Task: estimate the r²SCAN ΔSCF on r²SCAN+rVV10 geometries result for a Si atom (in C6H16NSi; bonded to N and 2 C, and to O of the surface) of the adsorbed product of the step O-H* + SiMe3(NEt2) → O-SiMe2(NEt2)* + CH4 on (101) face of alpha-cristobalite SiO2 carrying 4.9 hydroxyls per square nanometre as single silanols (adsorbed at an areal density of 0.61/nm²) (remark: not checked against measurements; the product may have lower forms).
Answer: core-level Si 2p3/2 binding-energy shift (relative to Si bonded to N and 3 C in gaseous SiMe3(NEt2)) 1.16 eV, initial-state part of the Si 2p3/2 shift (relative to Si bonded to N and 3 C in gaseous SiMe3(NEt2)) 1.62 eV and final-state (screening) part of the Si 2p3/2 shift (relative to Si bonded to N and 3 C in gaseous SiMe3(NEt2)) -0.46 eV